First-principles data

- TaWS2Se2 (space group P3m1), -0.8% biaxial strain in the (0001) plane: vdW-DF-cx D(E) averaged from about 0.2 eV below to about 0.2 eV above EF 0.432 states/eV per atom
- TaSn2S3Se3 (space group P3m1), at 1.5 GPa: PBEsol D(E) averaged from about 0.2 eV below to about 0.2 eV above EF 0.233 states/eV per atom